DFT results

r2SCAN with spin-orbit coupling predicts that Cd1 Hg3 Se4 in Pmn21 has an Eg (r2SCAN+SOC) of 0.00 eV.

r2SCAN with spin-orbit coupling predicts that Bi1 Te3 Y1 in R3m has an Eg (r2SCAN+SOC) of 0.14 eV.